Calculated properties

Formula	Space group	Case	Functional	Remark	Average DOS within approximately ±0.2 eV of the Fermi level [states/eV per atom]	DOS spin polarization near EF [%]	Largest atomic spin magnetic moment [μ_B]
SrFe2Sb2	P-3m1	on the lattice of SrMn2Sb2	HSE12s	doubtful: it relaxed to a cell whose proportions differ from the given one's by over 8%	0.262	-38.79	3.671